Computed values

## Mg₃Se₂S in Cmc2₁, +1.5% biaxial strain in the (010) plane
PET-OMat-S (machine-learned potential) results
volume per atom: 26.0 Å³ per atom

## ordered In₀.₈Al₀.₂As₀.₄Sb₀.₆ in R3m
PBEsol results
ΔE_f: -0.10 eV/atom

## ordered Sn₀.₂₅Si₀.₇₅C in P-43m, +1% uniaxial strain along [111], other dimensions held
PBEsol results
remark: without LO-TO splitting
highest Γ-point phonon frequency: 774 1/cm

## wurtzite indium(III) antimonide in P6₃mc, +1% biaxial strain in the (0001) plane
PBEsol results
strain energy per atom: 1.521 meV per atom
mean in-plane stress σ_∥ (positive = tensile): 0.860 GPa

## CuAu-I-type GaSb₀.₅As₀.₅
PBEsol results
ΔE_f: -0.19 eV/atom

## elemental gallium in Cmce, -2.4% biaxial strain in the (001) plane
RPBE+D3 results
DOS within ~0.2 eV of E_F: 0.215 states/eV per atom
strain energy per atom: 8.885 meV per atom
mean in-plane stress σ_∥ (positive = tensile): -2.811 GPa

## PbMgSeTe in P3m1
PET-OMat-S (machine-learned potential) results
volume per atom: 37.6 Å³ per atom

## Co₃PtSi₄ in R3, +1% uniaxial strain along [0001]
PET-OMat-S (machine-learned potential) results
volume per atom: 11.8 Å³ per atom

## wurtzite gallium(III) phosphide
LDA results
elastic Debye temperature θ_D: 437.0 K
experiment: GaP (cubic, F-43m): Debye temperature = 460 K

## MoReS₂Te₂, isolated sheet, +2.4% uniaxial strain along a shortest lattice vector
PBEsol results
remark: doubtful
work function: 3.72 eV

## HfSeTe in P6₃mc
r2SCAN+D3(BJ) results
volume per atom: 28.0 Å³ per atom

## ordered Mg₀.₂₅Cd₀.₅Hg₀.₂₅Te in Cm
WC results
effective mass of electrons: 0.07 mₑ

## ordered In₀.₂₅Ga₀.₂₅Sc₀.₅N in P-42m, on the lattice of InGaAl2N4
PBE results
ε_s: 10.7

## RuCo₂NiSi₈ in C2/m
LDA results
DOS within ~0.4 eV of E_F: 0.377 states/eV per atom

## CdInAlO₄ in R3m, +1.5% biaxial strain in the (0001) plane
PBE+D3(BJ) results
remark: doubtful
harmonic mean of the directional hole effective masses: 3.032 mₑ

## ScBiSe₂Te in R3m
r2SCAN+rVV10 results
frequency of the lowest Γ-point optical mode (negative values denote imaginary frequencies): 43.20 1/cm